Calculated properties

crystal, case, method, remark, energy of the overall reaction per atom removed [eV]
ScF3(100) at its fivefold site, "reaction Sc* + 3 F* + 3 SiI4(g) → Sc vacancy + ScI3(g) + 3 SiFI3(g) at a top Sc atom (originally bonded to 5 F), 1.62 nm² cell", HSE06-D3(BJ)//r2SCAN+rVV10, r2SCAN+rVV10 missed its lab check on which materials etch; the vacancy's form may be peculiar to r2SCAN+rVV10, 5.06